Computed values

compound & case & theory & remark & binding energy E$_b$ of the rhodium 3d5/2 level with respect to the Fermi energy after calibration to one experimental line [eV] & ΔBE(Rh 3d5/2) vs. the substrate peak [eV] \\
\hline
bare Rh(111) & surface Rh atom (bonded to 9 Rh, and to N of the adsorbate; 0.1 Å above the adsorbate-free surface's top heavy atom) beside intact adsorbed HNMe2, coverage 1.01 per nm² & PBEsol ΔSCF on r2SCAN+rVV10 geometries & its lab check passed, but had no case like this & 307.14 & -0.08 \\